DFT results

With PET-OMat-S (machine-learned potential), we obtain for SrTbZn2Ga2 in P-3m1, trigonal a B0 of 45 GPa.
Calculations on Ti3N in P6322 with GFN1-xTB (tight binding) yield a B0 of 183 GPa.
With DFT (PBEsol), we obtain for K2ScBO4 in I-4, tetragonal a B0 of 72 GPa.
Calculations on Ti3Se2S4 in C2/m, monoclinic with vdW-DF3-opt2 yield a B0 of 40 GPa.